DFT results

[DFT-r2SCAN] SrScIr2Ga2 (P-3m1): elastic constant C33 = 112.8 GPa, elastic constant C44 = 37.51 GPa, polycrystalline Poisson's ratio ν (Hill average) = 0.289, longitudinal acoustic velocity (polycrystalline average) = 4.019 km/s, speed of sound (shear waves, polycrystal) = 2.188 km/s, Debye temperature ΘD from the average sound velocity = 266.3 K
[DFT-r2SCAN] W7Co6 (R-3m), -1.2% biaxial strain in the (10-10) plane: V/N = 13 Å³ per atom
[DFT-HSE06] N2 Tl1 V1 (#227): polycrystalline Poisson's ratio ν (Hill average) = 0.384, longitudinal acoustic velocity (polycrystalline average) = 4.920 km/s, speed of sound (shear waves, polycrystal) = 2.138 km/s, Debye temperature ΘD from the average sound velocity = 278.9 K
[WC] MgGeAs₂ (magnesium germanium arsenide) (#122), at 2 GPa: V/N = 24 Å³ per atom